compound & space group & theory & result \\
\hline
AgAu5 & P-62m & r2SCAN & mean Bader charge (Ag) 0.30 e; mean Bader charge (Au) -0.06 e \\
La2Ta3Si4 & P21/c & r2SCAN & mean Bader charge (La) 1.27 e; mean Bader charge (Ta) 0.78 e; mean Bader charge (Si) -1.22 e \\
Ti2NbV2B6 & Cmmm & r2SCAN & mean Bader charge (Ti) 1.40 e; mean Bader charge (Nb) 1.45 e; mean Bader charge (V) 0.98 e; mean Bader charge (B) -1.03 e \\
WCr8 & I4/mmm & r2SCAN & mean Bader charge (W) -0.63 e; mean Bader charge (Cr) 0.08 e \\
RaLaCuO2(BO3) & P4bm & r²SCAN+U & mean Bader charge (Ra) 1.63 e; mean Bader charge (La) 2.18 e; mean Bader charge (Cu) 1.11 e; mean Bader charge (B) 2.40 e; mean Bader charge (O) -1.46 e \\
La2Cu3AgSn4 & P-4m2 & r2SCAN & mean Bader charge (La) 1.52 e; mean Bader charge (Cu) -0.42 e; mean Bader charge (Ag) -0.54 e; mean Bader charge (Sn) -0.31 e \\
TlAcSe2 & R-3m & r²SCAN+rVV10 & mean Bader charge (Tl) 0.55 e; mean Bader charge (Ac) 1.99 e; mean Bader charge (Se) -1.27 e \\
MoCr3Rh4 & I4/mmm & r2SCAN & mean Bader charge (Mo) 0.70 e; mean Bader charge (Cr) 0.80 e; mean Bader charge (Rh) -0.77 e \\
YOs2Si2 & I4/mmm & r2SCAN & mean Bader charge (Y) 1.81 e; mean Bader charge (Os) -1.57 e; mean Bader charge (Si) 0.67 e \\
Zr7P4 & C2/m & r2SCAN & mean Bader charge (Zr) 1.11 e; mean Bader charge (P) -1.95 e \\
ZrNi & Pnma & r2SCAN & mean Bader charge (Zr) 1.43 e; mean Bader charge (Ni) -1.43 e \\
Ti4RhIr2 & R-3m & r2SCAN & mean Bader charge (Ti) 1.47 e; mean Bader charge (Rh) -1.11 e; mean Bader charge (Ir) -2.38 e \\
C8H20N2O2Sn & Aea2 & r²SCAN+rVV10 & mean Bader charge (N) -1.13 e; mean Bader charge (H) 0.02 e; mean Bader charge (Sn) 1.29 e; mean Bader charge (C) 0.37 e; mean Bader charge (O) -1.23 e \\
TlPtF6 & R-3 & r2SCAN & mean Bader charge (Tl) 1.47 e; mean Bader charge (Pt) 2.03 e; mean Bader charge (F) -0.58 e \\
PtBe12 & I4/mmm & r2SCAN & mean Bader charge (Pt) -2.27 e; mean Bader charge (Be) 1.27 e \\
HfVCAs & P63mc & r2SCAN & mean Bader charge (Hf) 1.77 e; mean Bader charge (V) 1.35 e; mean Bader charge (C) -1.98 e; mean Bader charge (As) -1.14 e \\
Cu2SiO3 & Imm2 & r2SCAN & mean Bader charge (Cu) 0.65 e; mean Bader charge (Si) 3.31 e; mean Bader charge (O) -1.54 e \\
C10H12N2O5 & P21 & r²SCAN+rVV10 & mean Bader charge (C) 0.61 e; mean Bader charge (H) 0.20 e; mean Bader charge (O) -1.20 e; mean Bader charge (N) -1.30 e \\
PdHfF6 & R-3 & r2SCAN & mean Bader charge (Pd) 1.42 e; mean Bader charge (Hf) 2.93 e; mean Bader charge (F) -0.72 e \\
Mg2RuIrP2 & Ibam & r2SCAN & mean Bader charge (Mg) 1.62 e; mean Bader charge (Ru) -0.43 e; mean Bader charge (Ir) -0.89 e; mean Bader charge (P) -0.96 e \\
Sr2Zn15Ga2 & R-3m & r2SCAN & mean Bader charge (Sr) 1.29 e; mean Bader charge (Zn) -0.14 e; mean Bader charge (Ga) -0.22 e \\
Ba3ZnIn4 & Pmmn & r2SCAN & mean Bader charge (Ba) 1.18 e; mean Bader charge (Zn) -0.49 e; mean Bader charge (In) -0.77 e \\
ScMgHfFe & P4mm & r2SCAN & mean Bader charge (Sc) 1.24 e; mean Bader charge (Mg) 0.73 e; mean Bader charge (Hf) 0.16 e; mean Bader charge (Fe) -2.13 e \\
ZrTi3Zn4 & P4/mmm & r2SCAN & mean Bader charge (Zr) 1.13 e; mean Bader charge (Ti) 1.07 e; mean Bader charge (Zn) -1.08 e \\